Simulation summary

Task: estimate the r2SCAN+rVV10 result for parallel bilayer GaS sliding from the AbbA BccB to the AbbA CaaC configuration (1 GPa pressure applied perpendicular to the layers, first letter is the lowest site, anion sites in capitals) (remark: not checked against measurements).
Answer: 2D elastic coefficient C12 for an individual layer 22.9 N/m